DFT results

* w-GaN:B with B at 4.17% of cation sites, (0001) film with ε_xx = ε_yy = -3% in the film plane, one Ga46B2N48 SQS supercell, all dipoles reversed together via the layered hexagonal structure: r2SCAN+rVV10 (remark: not checked against measurements) switching barrier 645.8 meV per formula unit, energy of the reversed state relative to the start, with the dopants left in place 0.0 meV per formula unit
* amorphous SiO2 with 4.1 OH per 100 Å² of surface, reaction O-H* + TiCl4 → O-TiCl3* + HCl at a full inhibitor layer of bis(dimethylamino)dimethylsilane (bound by SiMe2(NMe2)2 + H* → SiC4H12N* + C2H7N; 2.1 per nm²), less one molecule per cell,, 1.45 nm² supercell: r2SCAN+rVV10 (remark: not checked against measurements; one patch of a glass that a learned potential made; the reference layer relaxed to a lower form; the slab has a lower form) reaction energy (from the separated reactants to the adsorbed products) -0.15 eV, reaction energy (from the separated reactants to the separated products) 0.14 eV
* reaction iPr-amd* → CH3CH(CH2)NC(CH3)NCH(CH3)CH3* + H* on Al/Ni-terminated NiAl(110), iPr-amd: N,N'-diisopropylacetamidinate: RPBE//rev-vdW-DF2 (remark: not checked against measurements) reaction energy (each species adsorbed separately) 0.64 eV
* alpha-Ga2O3, interstitial arsenic: HSE06 (remark: a lower state may be missing; the guest may have taken a host atom's site; an unsure finite-size correction; the host's gap may be too narrow; this method missed its lab check) transition level above valence band (+5/+3) 2.22 eV, transition level below conduction band (+5/+3) 2.42 eV
* near-interfacial V_O defect containing 2 added H atoms, a-Al2O3 on a-InGa3Zn2O8, d_int = 2.6 Å (in a-InGa3Zn2O8, from interface #1): HISS (remark: one site in one model; includes a wider rearrangement of the stack; a lower structure may be missing; not checked against measurements) binding energy (positive if bound) relative to 2 free H atoms (charge +2 before and after) 6.69 eV
* clean TiN(100), inhibitor layer of butylphosphonic acid (bound by BuPO3H2 → PC4H10O3* + ½ H2), 1.78 nm² supercell: optB88-vdW//r2SCAN+rVV10 (remark: r2SCAN+rVV10 missed its lab check on layers' densities and losses; its electronic state is in doubt) reaction energy per added molecule (from 0 to 0.6 per nm²) -3.09 eV, reaction energy per added molecule (from 0.6 to 1.1 per nm²) -3.95 eV, reaction energy per added molecule (from 1.1 to 1.7 per nm²) -3.60 eV, reaction energy per added molecule (from 1.7 to 2.2 per nm²) -3.76 eV, reaction energy per added molecule (from 2.2 to 3.4 per nm²) -3.30 eV, reaction energy per added molecule (from 3.4 to 3.9 per nm²) -3.19 eV
* amorphous Al2O3 with 7.2 OH per 100 Å² of surface, reaction O-H* + Mo(NtBu)2(NMe2)2 → O-Mo(NtBu)2(NMe2)* + HNMe2 (Mo(NtBu)2(NMe2)2 = bis(tert-butylimido)bis(dimethylamido)molybdenum) at a full inhibitor layer of butylphosphonic acid (bound by BuPO3H2 + OH* → PC4H10O3* + H2O; 5.4 per nm²), 1.11 nm² supercell: rev-vdW-DF2//r2SCAN+rVV10 (remark: not checked against measurements; crowded by its periodic images; from a constrained structure, not a true saddle; one patch of a glass that a learned potential made; the reference layer relaxed to a lower form; the slab has a lower form) activation barrier (from the adsorbed state) 18.86 eV
* amorphous In-Zn oxide (In:Zn = 5:1), O vacancy holding two H (charge +1; as two H on metals; the missing O was bonded to 4 In and 1 Zn; nearest metals Zn at 1.9 Å, In at 2.4 Å, In at 2.6 Å, In at 2.8 Å and In at 2.8 Å): HSE06 (remark: not checked against measurements; a learned potential made the glass; the structure isn't a minimum in HSE06) energy relative to the mean of the two neighbouring charge states (positive if this form is never stable) 2.23 eV
* Al(CH3)3F adsorbed on the Al-terminated RuAl(100) surface pre-covered by 16.7 F nm⁻², surface cell area 1.07 nm²: r2SCAN+rVV10//rev-vdW-DF2 (remark: the same calculation in rev-vdW-DF2 missed its lab check on clean surfaces; the surface itself rearranges; an adsorbed state may be short-lived; the search may have missed a lower arrangement of the layer) formation energy (against Al(s), CH4(g), HF(g) and H2(g)) 0.76 eV
* amorphous In-Ga-Zn-O (In:Ga:Zn = 1:3:6), O atom (bonded to 4 Zn at 1.91 to 2.09 Å), melt-quench model no. 4, without defects: HSE06 on r2SCAN geometries (remark: such values missed their lab check; a learned potential made the glass) quadrupole coupling C_Q of ¹⁷O 0.97 MHz
* the reaction cyclo[CCCHCHCH]* → CCHCHCHC* on Al-terminated γ-TiAl(110): rev-vdW-DF2 (remark: this method missed its lab check) activation barrier from the adsorbed reactant 0.24 eV
* β-Si3N4, complex formed by a nitrogen vacancy and a silicon vacancy, N site in a shell of 3 Si, mean radius 1.73 Å, charge states +2 and +1 with net moments of 3 μB and 2 μB respectively: r2SCAN + one-dimensional multiphonon theory with HSE06 coupling (remark: the same atoms are lower as another defect; the spin is unsure; one charge would lose its carrier to a band; such values missed their lab check badly, and real capture can be far faster) direct multiphonon capture cross-section at 300 K (hole capture at charge +1) 1e-23 cm²
* zincblende InP, complex formed by a cadmium-for-indium substitution and an oxygen-for-phosphorus substitution, charge 0, C3v symmetry, local vibrational mode: the highest of 2, 2-fold degenerate: r2SCAN (remark: the structure may be metastable in r2SCAN) harmonic wavenumber 389 cm-1, harmonic wavenumber (64-site cell, one k-point) 391 cm-1, harmonic wavenumber (¹⁸O in place of ¹⁶O at the defect's O) 369 cm-1
* gaseous ClO2, name: chlorine dioxide: B2GP-PLYP-D3(BJ)//ωB97X-D3(BJ) (remark: not checked against measurements) vertical ionization energy 10.47 eV, adiabatic ionization energy 10.43 eV, vertical electron affinity 1.57 eV, anion vertical detachment energy 2.24 eV
* Si3Ge (P-4m2) with a substitutional C concentration of 7.5×10²⁰/cm³ (6.25% of Ge lattice sites), ordered-alloy model without spin-orbit coupling, periodic arrangement of neutral dopant atoms, undoped bulk r2SCAN cell dimensions: LAK on r2SCAN geometries (remark: not checked against measurements) band velocity relative to the undoped band's (corrected for the array's band folding, conduction band, at the level that one electron per dopant would reach) 0.97, spectral weight kept by the unfolded band (conduction band, at the level that one electron per dopant would reach) 91 %, share of the band on C (conduction band, at the level that one electron per dopant would reach) 1.8 %, share of the band on the replaced atom before doping (conduction band, at the level that one electron per dopant would reach) 1.6 %
* Cl-substituted GaN(0001) (1.0 OH replaced per nm², top Ga initially 75% OH-capped and 25% H2O-capped), 1.05 nm² surface cell: r2SCAN+rVV10 (remark: from a provisional projection; the polar slab has an unscreened field; the starting surface has a lower form) mean ICOHP of the intact back bonds to N before the modification (surface Ga bonded to 1 Cl of the added atoms) -5.61 eV, mean ICOHP of the intact back bonds to N after the modification (surface Ga bonded to 1 Cl of the added atoms) -5.65 eV
* InGaZnO4 in a low-density amorphous state at 5.53 g/cm³, O atom (bonded to 1 In, 1 Ga and 1 Zn; 2.65 Å from the defect) at an O vacancy (charge 0; the missing O was bonded to 1 In and 2 Ga; nearest metals Ga at 1.5 Å, In at 1.7 Å, Ga at 2.5 Å, Zn at 3.3 Å and In at 3.4 Å): r2SCAN (remark: such values missed their lab check; a learned potential made the glass) quadrupole coupling C_Q of ¹⁷O 4.84 MHz, field-gradient asymmetry η 0.79
* ζ-Nb2O5, carbon-for-oxygen substitution, 8f site, 2-fold Nb coordination, ⟨d⟩ = 1.94 Å: r2SCAN Bader charge of the C atom (defect charge +6) 2.39 e, Bader charge of the C atom (defect charge +1) 0.20 e, Bader charge of the C atom (defect charge -2) -1.16 e
* c-Si, complex formed by interstitial carbon and interstitial hydrogen, defect charge of -1: r2SCAN (remark: such values missed their lab check; one k-point can split like atoms by about 0.3 eV; the frozen core may make Si's shifts 10 to 20% too large) initial-state Si 2p binding-energy shift from the perfect crystal (one atom 2.0 Å from the defect's centre) -0.03 eV, initial-state Si 2p binding-energy shift from the perfect crystal (one atom 2.1 Å from the defect's centre, the lower in value of 2 sorts there) -0.72 eV, initial-state Si 2p binding-energy shift from the perfect crystal (one atom 2.1 Å from the defect's centre, the higher in value of 2 sorts there) -0.21 eV, initial-state Si 2p binding-energy shift from the perfect crystal (one atom 2.9 Å from the defect's centre, the 3rd highest in value of 3 sorts there) -0.59 eV, initial-state Si 2p binding-energy shift from the perfect crystal (one atom 2.9 Å from the defect's centre, the 2nd highest in value of 3 sorts there) -0.40 eV, initial-state Si 2p binding-energy shift from the perfect crystal (one atom 2.9 Å from the defect's centre, the highest in value of 3 sorts there) -0.33 eV
* Si atom adsorbed on the mixed Si–Ta termination of CuAl2-type Ta2Si(101), bulk-truncated surface, most stable termination: r2SCAN (remark: this method missed its lab check on pure metals' adatoms; this ideal face wouldn't be stable in equilibrium; the path runs obliquely to this direction) migration barrier (along [-1-11]) 2.32 eV, migration barrier (across [-1-11]) 2.32 eV
* gaseous WH2F2, name: difluorodihydridotungsten: r2SCAN-D4//ωB97X-D3(BJ) (remark: the singlet is spin-contaminated, so the true gap may differ much; a ground state's spin is unsure) electronic energy of the singlet relative to the triplet 0.08 eV
* zincblende InAs in F-43m, boron-for-indium substitution, neutral, defect concentration 1 × 10²⁰ cm⁻³: r2SCAN + T-matrix and Boltzmann transport (remark: this method missed its lab check; the host's gap nearly or wholly closes in this functional) mean phonon-defect scattering rate from the mass change alone (0.5 THz) 0.049 ns⁻¹, mean phonon-defect scattering rate from the mass change alone (1 THz) 0.97 ns⁻¹, mean phonon-defect scattering rate from the mass change alone (1.5 THz) 8.7 ns⁻¹, mean phonon-defect scattering rate from the mass change alone (2 THz) 47 ns⁻¹
* Nb2F5 in Im-3m: RPBE//rev-vdW-DF2 (remark: not checked against measurements; has imaginary modes; open d shells are described poorly without a U) harmonic free energy of formation at 200 °C (from solid Nb and F2 gas at 1 bar) -2.335 eV/atom, harmonic free energy of formation at 300 °C (from solid Nb and F2 gas at 1 bar) -2.275 eV/atom, harmonic free energy of formation at 400 °C (from solid Nb and F2 gas at 1 bar) -2.215 eV/atom
* NiB in Cmcm, r2SCAN structure, axes a < c < b: PBEsol + Boltzmann transport with a constant relaxation time (remark: the same calculation in r2SCAN missed its lab check on Hall coefficients for a constant mean free path) ordinary weak-field Hall coefficient at 295 K (negative if electron-like) (field along a) 0.488 ×10⁻¹⁰ m³/C, ordinary weak-field Hall coefficient at 295 K (negative if electron-like) (field along b) 3.26 ×10⁻¹⁰ m³/C, ordinary weak-field Hall coefficient at 295 K (negative if electron-like) (field along c) 1.90 ×10⁻¹⁰ m³/C, ordinary weak-field Hall coefficient at 295 K (negative if electron-like) (averaged over directions) 1.88 ×10⁻¹⁰ m³/C
* N in place of O at the 180° domain wall on (100) in polar orthorhombic (Pca21) HfO2, with the tetragonal pattern reversed and the polar layers in register, charge -1, defect at (0.25, 0.25, 0.25) of the non-polar parent's cell, 4-fold O site, one defect per 51 Å² of wall: r2SCAN+rVV10 shortest bond of N (at its best place at the wall) 2.07 Å, Bader charge of N (at its best place at the wall) -1.73 e, shortest bond of N (in its preferred domain) 2.07 Å, Bader charge of N (in its preferred domain) -1.73 e
* gas-phase reaction AlF3(OH2) → AlF3 + H2O: CCSD(T)//PBE0-D3(BJ) bond dissociation enthalpy at 298 K 121.7 kJ/mol
* cubic BAs in F-43m, Co on B's site, net spin 2 μB at charge 0 and 3 μB at charge -1: DD-r2SCAN (remark: such barriers missed their lab check, and real ones can be far lower) Marcus capture barrier (hole capture at charge -1) 0.33 eV
* gas-phase reaction HfI(OMe)3 → Hf(OMe)3 + I: ωB97M-V//PBE0-D3(BJ) (remark: not checked against measurements) bond dissociation enthalpy at 298 K 366.4 kJ/mol, Gibbs energy of reaction at 298 K and 1 bar 315 kJ/mol, Gibbs energy of reaction at 500 K and 1 bar 279 kJ/mol, Gibbs energy of reaction at 700 K and 1 bar 242 kJ/mol
* Cr + Ta system (two neutral atoms in free space), lowest potential curve found, separated-atom asymptote set to zero: scalar-relativistic MP2 (remark: not checked against measurements; lacks spin-orbit coupling, which matters here) interaction energy (1 Å apart) 113.5 eV, interaction energy (1.1 Å apart) 63.03 eV
* amorphous HfO2 with 6.7 OH per nm², reaction OH* + BuPO3H2 → O2P(OH)Bu* + H2O (BuPO3H2 = butylphosphonic acid), 1.19 nm² cell, gas at 10 Pa: transition-state theory on ωB97M-V//r2SCAN+rVV10 (remark: r2SCAN+rVV10 missed its lab check on sticking probabilities; a higher saddle may lie on the way; a lower path may exist; one patch of a glass that a learned potential made; with estimated vibrations) Arrhenius activation energy of the reaction from the adsorbed state (250 °C) 0.09 eV, log10 of the rate constant of the reaction from the adsorbed state in s⁻¹ (250 °C) 11.7, log10 of the reverse rate constant in s⁻¹ (250 °C) 11.0, log10 of the reaction probability per collision (250 °C) 0.0
* amorphous In-Ga-Zn-O (In:Ga:Zn = 1:1:2), Zn atom (neighbours O at 1.81, 1.89 and 1.91 Å; nearest metal In at 2.99 Å; 3.75 Å from the defect) at an O vacancy holding one H (charge 0; as H on metal; the missing O was bonded to 3 In and 1 Zn; nearest metals Zn at 1.9 Å, In at 2.2 Å, In at 2.8 Å, In at 3.4 Å and Zn at 3.8 Å): LAK on r2SCAN geometries (remark: not checked against measurements; a learned potential made the glass; the isotropic part lacks core polarization; this form is never the stable one in HSE06) isotropic ⁶⁷Zn hyperfine coupling -25.5 MHz, principal ⁶⁷Zn hyperfine value (smallest in size) -21.3 MHz, principal ⁶⁷Zn hyperfine value (middle in size) -25.6 MHz, principal ⁶⁷Zn hyperfine value (largest in size) -29.6 MHz
* wurtzite GaN with Zn on 6.25% of the cation sites and compensating vacancies on 2.08% of the N sites, stress-free, one quasi-random Ga45Zn3N47 cell: PBEsol (remark: not checked against measurements) electromechanical coupling kt² 1.7 %